1. HfZrV10 (space group C2/m), +0.8% biaxial strain parallel to (001): DFT (r2SCAN) electronic density of states near the Fermi level (within about 0.4 eV) 1.560 states/eV per atom, E_strained − E_unstrained 0.653 meV per atom, average in-plane stress (tensile positive) 1.157 GPa